| formula | space group | functional | result | observed |
|---|---|---|---|---|
| double perovskite Ba2YSbO6 | Fm-3m | a calculation of effective masses (r2SCAN on HSE06's structure, without spin-orbit coupling) | mean hole mass 2.18 mₑ; density-of-states mass of the electrons 0.43 mₑ; electron mass in the lightest direction 0.44 mₑ; electron mass in the heaviest direction 0.44 mₑ; electrons' distance to the next band at their edge 0.41 eV; density-of-states mass of the holes 7.17 mₑ | - |
| orthorhombic CsBi2CuS4 | Cmcm | hybrid DFT (HSE06) | computed band gap 1.17 eV | - |
| Ta2Ge | I4/mcm | r2SCAN+rVV10 | formation energy -0.35 eV/atom | - |
| alpha-LiMgP | - | DFT (r2SCAN) | net magnetic moment 0.00 μB/atom | - |
| triclinic Cd3SnSe5 | P1 | r2SCAN+rVV10 | computed band gap 1.03 eV | - |
| orthorhombic SrUON2 | Imma | hybrid DFT (HSE06) | computed band gap 1.78 eV | - |
| tetragonal Sr2MgWO6 | I4/m | hybrid DFT (HSE06) | computed least direct gap 4.50 eV | optical gap 3.6 eV (onset of absorption, approximate) |
| cubic CsBeVO4 | F-43m | an optimally tuned hybrid with spin-orbit coupling | computed band gap 5.98 eV | - |
| Ca2In | Pnma | DFT (r2SCAN) | share of sunlight that a flat surface absorbs 42 %; plasmonic quality −ε1/ε2 at 350 nm 0.27; reflectance at 350 nm 40 %; transmittance of daylight through a film 10 nm thick 32 %; contrast of the reflectance between polarisations at 350 nm 7 points; ratio of the second-greatest to the greatest of the three principal plasma energies 0.91 | - |
| zinc-blende CoO | F-43m | DFT (r2SCAN) | density 5.46 g/cm³; energy above competing phases 75 meV/atom; cohesive energy 4.90 eV/atom | CoO (Fm-3m): cohesive energy 937 kJ/mol (heats of formation); CoO (halite, Fm-3m): density 6.45 g/cm³ (calculated from molar volume) |
| cubic Na3LaS3 | I4_132 | DFT (r2SCAN) | density 2.55 g/cm³; cohesive energy 3.97 eV/atom | - |
| cubic Na2CaSiO4 | P2_13 | DFT (r2SCAN) | density 2.89 g/cm³; energy above competing phases 65 meV/atom; cohesive energy 5.20 eV/atom | density 2.79 g/cm³ (isometric) |
| hexagonal BaCo2In6Ga3 | P6/mmm | DFT (r2SCAN) | density 7.59 g/cm³; energy above competing phases 15 meV/atom; cohesive energy 3.15 eV/atom; states at Fermi level 0.18 per eV per atom | - |
| hexagonal MgBC | P6_3/mmc | DFT (PBEsol) | volume 8.7 Å³/atom | - |
| hexagonal CaCuSn | P6_3/mmc | DFT (r2SCAN) | net magnetic moment 0.00 μB/atom | - |
| monoclinic BeB2Se4 | Pc | hybrid DFT (HSE06) | computed least direct gap 3.15 eV | - |
| tetragonal ScCo2B2 | I4/mmm | DFT (r2SCAN) | volume 10.1 Å³/atom | - |
| tetragonal CdSn4Te5 | I4/m | hybrid DFT (HSE06) | computed band gap 0.00 eV | - |
| rhombohedral LaCrF6 | R-3 | r2SCAN+U | volume 11.8 Å³/atom | - |
| tarapacaite (K2CrO4) | - | DFT (r2SCAN) | electronic permittivity 2.75 | - |
| tetragonal Sc2Pd6H | P4/mmm | DFT (r2SCAN) | density 9.49 g/cm³; energy above competing phases -27 meV/atom; cohesive energy 4.69 eV/atom; states at Fermi level 0.20 per eV per atom | - |
| tetragonal CuAlCl4 | I-4 | r2SCAN, of the electrons alone, at long wavelengths | refractive index 1.694; birefringence 0.037 | - |
| orthorhombic K2Se3 | Cmc2_1 | at 0 K, r2SCAN+rVV10 | largest clamped Pockels coefficient r 40.56 pm/V; largest clamped n³r 712.3 pm/V; clamped n³r over the permittivity along the field in the best direction 73.57 pm/V | - |
| ThCu2Sb2 | P-3m1 | DFT (r2SCAN) | density 8.50 g/cm³; energy above competing phases 117 meV/atom; cohesive energy 4.23 eV/atom; states at Fermi level 0.09 per eV per atom | - |